When Co₄ZnGaN₂ (P-6m2) is calculated with DFT (PBEsol), the compression modulus is 203 GPa. We ran TASK on C6H12N2O4 (P-1) (at 4 GPa) and found that its computed lowest direct bandgap is 3.835 eV. We ran MACE-MPA-0 (machine-learned potential) on Ti₆Bi₂P (P-62m) and found that its compression modulus is 113 GPa. When Sc3Zn4Si2 (P-62m) is calculated with hybrid DFT (HSE06), the elastic tensor component C33 is 180.0 GPa, the elastic tensor component C44 is 95.89 GPa, the νH is 0.184, the longitudinal sound speed in the polycrystalline material is 6.358 km/s, the isotropic aggregate VS is 3.957 km/s and the θD^el is 508.0 K. When Ca₃Hf₂Se₇ (I4/mmm) is calculated with DFT (PBEsol), the volume per atom is 26.6 Å3/atom. We ran DFT (PBEsol) on Cs₄KCuO₂Te (P4/mmm) and found that its me* is 0.41 m_0. We ran BLYP on MoTlOF₂ (Imma) (C2/m ordering) and found that its computed energy gap is 0.00 eV. When Hf₄Zr₄Mo₃WIr₄ (P-43m) ((001) in-plane biaxial strain of -1.5%) is calculated with PET-MAD-S 1.6 (machine-learned potential), the volume per atom is 17.4 Å3/atom. We ran PBEsol+D3 on Mg₃SnSi₂O₈ (C2/m) ((100) in-plane biaxial strain of -2%) and found that its computed energy gap is 2.16 eV. We ran PET-OMAD-S (machine-learned potential) on HgMg₂S₂Te (P3m1) and found that its ΔHf is -0.85 eV atom⁻¹. We ran rVV10 on C₂₀H₁₂Br₂N₄O₄ (Cc) and found that its harmonic mean of the directional hole effective masses is 2.967 m_0. When C2H5N3O3 (Cc) is calculated with r2SCAN+D3(BJ), the ΔHf is -0.45 eV atom⁻¹.